DFT results

At the r2SCAN ΔSCF on r2SCAN+rVV10 geometries level, a C atom (in C8H23OSb2Si2; bonded to 3 H and C) of the adsorbed product of the step O-Sb(OEt)2* + Sb(SiMe3)3 → O-Sb(OEt)(Sb(SiMe3)2)* + SiMe3(OEt) (earlier: Sb(OEt)3 binds at O-H and loses OEt as EtOH) on (101) face of alpha-cristobalite SiO2 carrying 4.9 hydroxyls per square nanometre as single silanols (coverage 0.61 per nm²) (remark: not checked against measurements; the product may have lower forms) shows an initial-state part of the C 1s shift (relative to C bonded to 3 H and C in gaseous Sb(OEt)3) of 0.62 eV.
According to r2SCAN ΔSCF on r2SCAN+rVV10 geometries, a C atom (in C5MoO5; bonded to O and Mo, and to N of the surface; C-O 1.35 Å, C-Mo 2.46 Å, C-surface N 1.33 Å) of reacted Mo(CO)6 (split into C5MoO5 (on N and Si) and CO (on N and Si)) on bare β-Si3N4(0001) (coverage 0.67 per nm²) (remark: not checked against measurements; the surface is metastable, as it has a lower form; other products may be lower) has an initial-state part of the C 1s shift (relative to C bonded to O and Mo in gaseous hexacarbonylmolybdenum) of 0.76 eV.
According to PBEsol ΔSCF on HSE06 geometries, a C atom (bonded to 1 H at 1.11 Å and 3 Si at 1.86 to 1.90 Å; bonded to the added H; 1.1 Å into the 4H-SiC from the interface at the C face (000-1) of 4H-SiC) at interstitial H (charge 0; spin moment 1 μB; 2.1 Å into the 4H-SiC from the interface at the C face (000-1) of 4H-SiC) in a stack of SiO2/4H-SiC structure (polar faces) after nitridation (remark: atoms' shifts narrowly missed their lab check; one small model of the interface) has a C 1s initial-state shift referenced to the same atom without the defect of -2.03 eV and a final-state contribution to the C 1s core-level shift relative to the same atom without the defect of -0.02 eV.
According to r2SCAN ΔSCF on r2SCAN+rVV10 geometries, a C atom (bonded to 3 H and Si; one of 3 alike) of intact adsorbed SiMe3(OH) on bare Cu(111) (coverage 1.14 per nm²) (remark: not checked against measurements) has an initial-state part of the C 1s shift (relative to C bonded to 3 H and Si in gaseous SiMe3(OH), after adding the adsorbate-free surface's work function) of 1.08 eV.